amorphous SiO2 with 4.1 OH per nm², reaction O-H* + SiH3(NSi2H6) → O-SiH3* + disilazane, 1.45 nm² cell by r2SCAN+rVV10 (remark: this method missed its lab check on barriers; one patch of a glass that a learned potential made; the slab has a lower form) => activation barrier (from the adsorbed state) 0.62 eV, transition-state energy (relative to the separated reactants) -0.07 eV
otherwise H-terminated Si(110), reaction P(SiH3)3(g) → P(SiH3)2* + SiH3* (dissociative adsorption) at two bonded surface atoms (bare Si and bare Si), 1.25 nm² cell by RPBE//r2SCAN+rVV10 (remark: r2SCAN+rVV10 missed its lab check on barriers) => activation barrier (from the adsorbed state) 0.08 eV, transition-state energy (relative to the separated reactants) 0.06 eV, reverse barrier 0.90 eV